Simulation summary

Compound, Symmetry, Functional, Result
Ta6OsSi2, "C2/c, no. 15", PBE, volume per atom 17 A^3/atom
KTaS3, "P6_3mc, no. 186", HSEsol, net magnetization 0.0 Bohr magnetons per atom